Calculated properties

r2SCAN+rVV10 predicts that Ag2CdSnSe3S (space group Cm) has a modulus of rigidity (G) of 12 GPa and a tensile modulus of 33 GPa.
r2SCAN+rVV10 predicts that TiFeSi (space group P-62m) has a modulus of rigidity (G) of 102 GPa and a tensile modulus of 252 GPa.
r2SCAN+U gives Mn3In3TiSbO12 (space group R3) a modulus of rigidity (G) of 71 GPa and a tensile modulus of 186 GPa.
r2SCAN+rVV10 predicts that NaPaO3 (space group P4/nmm) has a modulus of rigidity (G) of 40 GPa and a tensile modulus of 109 GPa.
r2SCAN predicts that CeZr2N4 (space group Pnma) has a modulus of rigidity (G) of 94 GPa and a tensile modulus of 241 GPa.
r2SCAN+rVV10 predicts that Ge(SeO4)2 (space group P-3) has a modulus of rigidity (G) of 36 GPa and a tensile modulus of 84 GPa.
r2SCAN predicts that Zr4Co7Si6 (space group Im-3m) has a modulus of rigidity (G) of 125 GPa and a tensile modulus of 308 GPa.
PBEsol gives V11Se16 (space group P-1) a modulus of rigidity (G) of 56 GPa and a tensile modulus of 136 GPa.
r2SCAN predicts that Sr3Ca3CuNi4O15 (space group P1) has a modulus of rigidity (G) of 46 GPa and a tensile modulus of 118 GPa.
r2SCAN predicts that Ba3HfTi2N6 (space group C2/m) has a modulus of rigidity (G) of 47 GPa and a tensile modulus of 124 GPa.
r2SCAN predicts that WRe (space group Amm2) has a modulus of rigidity (G) of 140 GPa and a tensile modulus of 371 GPa.
r2SCAN predicts that Ru4IrSi5 (space group R-3m) has a modulus of rigidity (G) of 106 GPa and a tensile modulus of 283 GPa.